[LAK on r2SCAN geometries] a-InGaZnO4 cooled at a rate of 270 × 10¹² K/s, O atom (bonded to 3 In and 1 Zn; 3.63 Å from the defect) at an O vacancy holding two H (charge +2; as one H on metal and a hydroxyl; the missing O was bonded to 1 In, 1 Ga and 2 Zn; nearest metals Ga at 1.8 Å, Zn at 2.1 Å, In at 2.3 Å, Zn at 2.5 Å and Zn at 3.3 Å) (remark: such values missed their lab check; a learned potential made the glass): quadrupole coupling C_Q of ¹⁷O = 1.89 MHz